Within rev-vdW-DF2, an adlayer of CH3O on Si-terminated ZrSi2(021) (axes c < a < b) (0.92 nm² cell) (remark: the surface itself rearranges) is found to have a work function (6.6 per nm²) of 2.87 eV, a mean Bader charge per adsorbate (6.6 per nm²) of -0.83 e, a work function (7.6 per nm²) of 2.84 eV, a mean Bader charge per adsorbate (7.6 per nm²) of -0.84 e, a work function (8.7 per nm²) of 2.61 eV and a mean Bader charge per adsorbate (8.7 per nm²) of -0.84 e. A free-standing 1.17 nm thick (001) film of MoSi2 in I4/mmm (9 atomic layers, both faces Si-terminated and cut 1.29 Å above the next Mo layer) was studied in PBEsol on rescaled r²SCAN geometries (remark: this method missed its lab check on elements' work functions), where its work function equals 4.46 eV. acac adlayer/RhAl(110) (Al/Rh termination) (1.77 nm² cell, acac: acetylacetonate) was studied in rev-vdW-DF2, where its work function (0.6 per nm²) equals 4.40 eV, its mean Bader charge per adsorbate (0.6 per nm²) equals -1.10 e, its work function (1.1 per nm²) equals 3.90 eV, its mean Bader charge per adsorbate (1.1 per nm²) equals -1.05 e, its work function (1.7 per nm²) equals 3.56 eV and its mean Bader charge per adsorbate (1.7 per nm²) equals -0.98 e. Within rev-vdW-DF2, NO(ads) on Mo(110) (slab cell with a surface area of 1.12 nm²) is found to have a work function (14.3 per nm²) of 6.90 eV, a mean Bader charge per adsorbate (14.3 per nm²) of -0.55 e, a work function (17.8 per nm²) of 6.86 eV and a mean Bader charge per adsorbate (17.8 per nm²) of -0.52 e. a pseudomorphic Cu overlayer on Pt(110) (1 ML film) was studied in r²SCAN+rVV10 (remark: the slab's magnetism may be an artefact), where its work function equals 4.77 eV, its shortest distance from the first layer to substrate Pt equals 2.51 Å, its Bader charge per atom of the first layer equals 0.33 e, its magnitude of the top layer's Hirshfeld spin moment per atom equals 0.00 μB and its top layer's d-band centre relative to the Fermi level equals -1.96 eV. Within rev-vdW-DF2, an adlayer of CH3CH(CH2)CH3 on Al/Ni-terminated NiAl(110) (0.94 nm² cell) (remark: the surface itself rearranges; a forced packing, past saturation) is found to have a work function (6.4 per nm²) of 3.89 eV and a mean Bader charge per adsorbate (6.4 per nm²) of -0.64 e. An unsupported nanowire of diameter 0.65 nm with its axis along [100], made of Nb in Im-3m, no. 229 (periodic cell containing 6 atoms) was studied in RPBE on rescaled r²SCAN geometries (remark: this method missed its lab check on elements' work functions), where its work function equals 3.38 eV. Within r²SCAN+rVV10, one Co atom on freestanding graphene containing a 55-77 Stone-Wales defect (adatom at its adsorption site, supercell with 72 sheet atoms) is found to have a work function (on the atom's side) of 3.89 eV. an adlayer of dmpd on Ru(0001) (1.59 nm² cell, dmpd: 2,4-dimethylpentadienyl) was studied in rev-vdW-DF2, where its work function (0.6 per nm²) equals 4.45 eV, its mean Bader charge per adsorbate (0.6 per nm²) equals -0.58 e, its work function (1.3 per nm²) equals 3.85 eV, its mean Bader charge per adsorbate (1.3 per nm²) equals -0.66 e, its work function (1.9 per nm²) equals 3.51 eV and its mean Bader charge per adsorbate (1.9 per nm²) equals -0.71 e. Within r²SCAN+rVV10, a pseudomorphic Hf overlayer on V(100) (3 monolayers) (remark: the slab's magnetism may be an artefact) is found to have a work function of 4.24 eV, a shortest distance from the first layer to substrate V of 2.85 Å, a magnitude of the top layer's Hirshfeld spin moment per atom of 0.43 μB and a top layer's d-band centre relative to the Fermi level of 1.73 eV. Within r²SCAN+rVV10, initially bare Pt(111), after adsorbing 1.2 Br per nm² (0.80 nm² cell) (remark: r2SCAN+rVV10's magnetism here may be an artefact; this method missed its lab check on level shifts) is found to have a work function of 5.45 eV and a change in work function from the unmodified surface of -0.35 eV. Within r2SCAN, a free-standing 0.69 nm thick (112) film of Al3Ti in I4/mmm (D022 structure, 3 atomic layers) (remark: this method missed its lab check on elements' work functions; magnetic here, unlike the bulk, perhaps spuriously) is found to have a work function of 4.10 eV. Within r²SCAN+rVV10, pseudomorphic silver on a bare WC (0001) surface terminated by tungsten (3 monolayers) is found to have a work function of 4.26 eV, a shortest distance from the first layer to substrate W of 2.88 Å, a Bader charge per atom of the first layer of -0.18 e, a magnitude of the top layer's Hirshfeld spin moment per atom of 0.00 μB and a top layer's d-band centre relative to the Fermi level of -4.44 eV. the SiH(ads) layer on TiSi(210) (Si-term., b < c < a) (slab cell with a surface area of 0.97 nm²) was studied in rev-vdW-DF2, where its work function (1.0 per nm²) equals 4.68 eV, its mean Bader charge per adsorbate (1.0 per nm²) equals -0.37 e, its work function (4.1 per nm²) equals 4.44 eV, its mean Bader charge per adsorbate (4.1 per nm²) equals -0.20 e, its work function (6.2 per nm²) equals 4.71 eV and its mean Bader charge per adsorbate (6.2 per nm²) equals -0.22 e. Zn adatom on free-standing tetravacancy graphene (missing one C and its 3 nearest neighbours) (adatom at its adsorption site, supercell with 68 sheet atoms) was studied in r²SCAN+rVV10, where its work function (on the atom's side) equals 4.93 eV. NO on TiN(100) with mixed N/Ti termination (slab cell with a surface area of 1.07 nm²) was studied in rev-vdW-DF2, where its work function (0.9 per nm²) equals 3.95 eV, its mean Bader charge per adsorbate (0.9 per nm²) equals -1.01 e, its work function (3.7 per nm²) equals 5.04 eV, its mean Bader charge per adsorbate (3.7 per nm²) equals -0.48 e, its work function (7.5 per nm²) equals 5.49 eV and its mean Bader charge per adsorbate (7.5 per nm²) equals -0.40 e.